First-principles data

amorphous InGaZnO4 (cooled at 270 K/ps), O atom (bonded to 1 In and 3 Zn at 1.92 to 2.23 Å), defect-free, quenched sample 4
functional: r2SCAN with semicore states
remark: such values missed their lab check; a learned potential made the glass
¹⁷O quadrupolar coupling constant C_Q: -2.17 MHz

amorphous mixed oxide of indium, gallium and zinc in the atomic proportions 1:4:1, O atom (bonded to 2 In and 1 Ga; 3.88 Å from the defect) at interstitial H (charge -1; as a hydroxyl; nearest metals Ga at 2.4 Å, Ga at 2.4 Å, Ga at 2.5 Å, In at 2.7 Å and In at 2.9 Å)
functional: HSE06 on r2SCAN geometries
remark: such values missed their lab check; a learned potential made the glass; metals trap two of the electrons, and in HSE06 such forms are almost never as stable as charge +1; includes a lasting rearrangement of the glass; the sign means little, as η is near 1
¹⁷O quadrupolar coupling constant C_Q: -5.47 MHz

non-crystalline In-Ga oxide of metal composition In:Ga = 2:1, O atom (bonded to 1 In and 2 Ga; 3.35 Å from the defect) at an O vacancy (charge +2; the missing O was bonded to 2 In and 1 Ga; nearest metals Ga at 1.8 Å, In at 2.5 Å, In at 2.6 Å, In at 2.9 Å and In at 3.4 Å)
functional: HSE06 on r2SCAN geometries
remark: such values missed their lab check; a learned potential made the glass; includes a lasting rearrangement of the glass
¹⁷O quadrupolar coupling constant C_Q: 6.17 MHz

amorphous mixed oxide of indium, gallium and zinc in the atomic proportions 1:3:2, O atom (bonded to 2 Ga and 1 Zn; 2.94 Å from the defect) at an O vacancy (charge +2; the missing O was bonded to 1 In, 1 Ga and 2 Zn; nearest metals In at 2.4 Å, Zn at 2.5 Å, Zn at 2.8 Å, Ga at 3.0 Å and Ga at 3.3 Å)
functional: HSE06 on r2SCAN geometries
remark: such values missed their lab check; a learned potential made the glass
¹⁷O quadrupolar coupling constant C_Q: -5.47 MHz

Ga2O3 in the amorphous state, O atom (bonded to 3 Ga at 1.83 to 1.94 Å), undefected host, quenched structure no. 3
functional: r2SCAN with semicore states
remark: such values missed their lab check; a learned potential made the glass
¹⁷O quadrupolar coupling constant C_Q: 6.35 MHz

amorphous mixed oxide of indium, gallium and zinc in the atomic proportions 2:2:1, O atom (bonded to 2 In and 2 Ga; 2.82 Å from the defect) at interstitial H (charge -1; as a hydroxyl; nearest metals Ga at 2.3 Å, In at 2.5 Å, In at 2.7 Å, In at 2.9 Å and Zn at 3.2 Å)
functional: r²SCAN
remark: such values missed their lab check; a learned potential made the glass; metals trap two of the electrons, and in HSE06 such forms are almost never as stable as charge +1
¹⁷O quadrupolar coupling constant C_Q: -2.38 MHz
electric-field-gradient (EFG) asymmetry η: 0.83

non-crystalline In-Ga oxide of metal composition In:Ga = 1:1, O atom (bonded to 1 In and 2 Ga at 1.80 to 2.05 Å), undefected host, quenched structure no. 1
functional: LAK on r2SCAN geometries
remark: such values missed their lab check; a learned potential made the glass
¹⁷O quadrupolar coupling constant C_Q: 5.33 MHz

non-crystalline In-Zn oxide of metal composition In:Zn = 1:2, O atom (of a hydroxyl; neighbours Zn at 1.90 Å (which has 4 O), Zn at 2.05 Å (4 O); H at 1.007 Å; 1.01 Å from the defect) at interstitial H (charge -1; as a hydroxyl; nearest metals Zn at 2.3 Å, Zn at 2.4 Å, Zn at 2.5 Å, In at 2.8 Å and Zn at 3.0 Å)
functional: r²SCAN
remark: such values missed their lab check; a learned potential made the glass; metals trap two of the electrons, and in HSE06 such forms are almost never as stable as charge +1; the sign means little, as η is near 1
¹⁷O quadrupolar coupling constant C_Q: 3.56 MHz
electric-field-gradient (EFG) asymmetry η: 0.90